{"formula": "MnPt3Sb8", "sg": "R-3", "case": "(0001) surface, 11.1 Å film", "xc": "r2SCAN", "remark": "not the ground state", "density of electronic states g(E) within roughly 0.2 eV on either side of the Fermi level [states/eV per atom]": 0.439, "spin polarisation of the electronic states near the Fermi level [%]": 1.76, "maximum atom-resolved spin moment [μB]": 3.398}
{"formula": "Cu3AsSe4", "sg": "I-42m", "case": "Sb substituting for Cu (site 2 of 2), 1 in 12", "xc": "r2SCAN", "unit cell dimension c [Å]": 11.61, "mean dopant-site bond length (CN = 4) [Å]": 2.736, "change in average atomic volume [%]": 3.003}
{"formula": "In3Ga3PSb5", "sg": "Pmm2", "xc": "PBEsol", "density of electronic states g(E) within roughly 0.4 eV on either side of the Fermi level [states/eV per atom]": 0.061}
{"formula": "Ga6Al2P5Sb3", "sg": "R3m", "case": "S substituting for P (site 1 of 5), 20% S", "xc": "optPBE-vdW", "calculated energy of the lowest unoccupied state relative to the highest occupied state [eV]": 0.000}
{"formula": "LaYS3 (001) surface", "sg": "No. 11", "case": "15.6 Å film", "xc": "HSE06", "average nearest-neighbor distance [Å]": 2.700, "slab thickness between the outermost nuclei [Å]": 13.91, "minimum interatomic distance [Å]": 2.624}
{"formula": "Ba2SiO4 (010) surface", "sg": "No. 11", "case": "14.2 Å film", "xc": "PBEsol", "E_vac − E_VBM [eV]": 5.39}
{"formula": "MgGeP2", "sg": "I-42d", "case": "Ag substituting for Mg, 10% Ag", "xc": "r2SCAN", "a [Å]": 5.777, "unit cell dimension c [Å]": 10.52, "mean dopant-site bond length (CN = 4) [Å]": 2.495, "change in average atomic volume [%]": -0.464}
{"formula": "ScBiSe (110) surface", "sg": "No. 129", "case": "8.1 Å film", "xc": "PET-OMAD-S (machine-learned potential)", "surface formation energy [J/m^2]": 0.48}
{"formula": "Cd7ZnS5Se3", "sg": "No. 156", "case": "neutral S antisite on the Se site (S_Se) (site 3 of 3), 48-atom cell, from the pure elements", "xc": "r2SCAN+rVV10", "E_f [eV]": -0.35}
{"formula": "Pd2Pt3Te", "sg": "No. 12", "xc": "r2SCAN", "cell volume per atom [Å³ per atom]": 16.4}
{"formula": "NbTe2", "sg": "No. 194", "case": "sheet, 3 layers", "xc": "LDA", "density of electronic states g(E) within roughly 0.2 eV on either side of the Fermi level [states/eV per atom]": 0.697}
{"formula": "V4MoPt5 (110) surface", "sg": "No. 123", "case": "7.6 Å film", "xc": "HSE06", "calculated VBM–CBM gap [eV]": 0.00}
{"formula": "RuRhCo2Ni", "sg": "No. 8", "xc": "r2SCAN", "net spin moment [μ_B/atom]": 1.15}
{"formula": "Mg2NiBr6", "sg": "No. 12", "xc": "r2SCAN+rVV10", "maximum atom-resolved spin moment [μB]": 1.552}
{"formula": "HfRuPdGa", "sg": "I-4m2", "case": "(100) surface, 4.2 Å film", "xc": "optB88-vdW", "density of electronic states g(E) within roughly 0.2 eV on either side of the Fermi level [states/eV per atom]": 0.641}
{"formula": "Zr2AuAl2", "sg": "C2/m", "xc": "r2SCAN", "density of electronic states g(E) within roughly 0.4 eV on either side of the Fermi level [states/eV per atom]": 0.562}
{"formula": "SrMnF6 (11-20) surface", "sg": "No. 166", "case": "7.1 Å film", "xc": "PBEsol+U", "net spin moment [μ_B/atom]": 0.38}
{"formula": "Ta3Nb5N8", "sg": "P3m1", "xc": "PET-OMat-S (machine-learned potential)", "G_VRH [GPa]": 215.3, "Young's modulus (Voigt–Reuss–Hill average) [GPa]": 529.9, "elastic stiffness coefficient c11 [GPa]": 603.2, "elastic stiffness coefficient c12 [GPa]": 188.1, "elastic stiffness coefficient c13 [GPa]": 152.4, "elastic stiffness coefficient c33 [GPa]": 762.9}
{"formula": "Ga2AsBi (110) surface", "sg": "No. 122", "case": "10.6 Å film", "xc": "HSE12s+SOC", "electron affinity [eV]": 3.84}
{"formula": "Ti4SnC2P (11-20) surface", "sg": "No. 187", "case": "6.3 Å film", "xc": "r2SCAN+D3(BJ)-ATM", "work function [eV]": 3.74}
{"formula": "HfAuN", "sg": "I4/mmm", "case": "(100) surface, 3.9 Å film", "xc": "HSE06", "remark": "doubtful: this k-mesh is coarse for a metal", "electron affinity [eV]": 3.82}
{"formula": "MgSnBi2 (110) surface", "sg": "No. 122", "case": "14.2 Å film", "xc": "PBEsol+D3(BJ)", "electron affinity [eV]": 4.15}
{"formula": "SmNi2Sb2", "sg": "P4/nmm", "case": "(100) surface, 4.4 Å film", "xc": "PBEsol", "remark": "not the ground state", "surface formation energy [J/m^2]": 0.86}
{"formula": "Sn2Ge3Si3", "sg": "Amm2", "case": "Al substituting for Sn, 1 in 8", "xc": "r2SCAN", "calculated energy of the lowest unoccupied state relative to the highest occupied state [eV]": 0.000}
{"formula": "BaPdInSn2", "sg": "No. 107", "xc": "MACE-MPA-0 (machine-learned potential)", "elastic stiffness coefficient c44 [GPa]": 22.01, "Poisson's ratio (Voigt–Reuss–Hill average)": 0.316, "polycrystalline longitudinal elastic wave velocity v_l [km s⁻¹]": 3.219, "polycrystalline transverse sound velocity [km s⁻¹]": 1.669, "elastic Debye temperature θ_D [K]": 183.3}
{"formula": "PdAuCuSn2", "case": "(11-20) film, about 9 Å thick (on the ordered crystal's own axes), with Bi for the outermost Sn", "xc": "HSE06", "remark": "doubtful", "work function [eV]": 4.37}
{"formula": "tilasite (CaMgAsO4F)", "case": "Sn incorporated on the As sublattice (Sn_As), 1 in 4", "xc": "LDA", "calculated widest band gap in the vicinity of the Fermi level [eV]": 3.114, "calculated energy of the lowest unoccupied state relative to the highest occupied state [eV]": 0.499}
{"formula": "Ge2Si10H3", "case": "sheet", "xc": "sX-LDA", "E_vac − E_VBM [eV]": 4.80}
{"formula": "TiPdGe (11-20) surface", "sg": "No. 187", "case": "10.6 Å film", "xc": "rMS-RPBEl", "density of electronic states g(E) within roughly 0.2 eV on either side of the Fermi level [states/eV per atom]": 0.640}
{"formula": "Cu3Au-type TiIr3 (111) surface", "case": "11.1 Å film", "xc": "PBEsol", "surface formation energy [J/m^2]": 2.88}
{"formula": "Ta2Si", "sg": "I4/mcm", "case": "(100) surface, 12.3 Å film", "xc": "HSE06", "work function [eV]": 3.80}
{"formula": "Rb2NiS2", "case": "(010) film, about 11 Å thick (on the ordered crystal's own axes)", "xc": "r2SCAN", "E_vac − E_VBM [eV]": 3.52}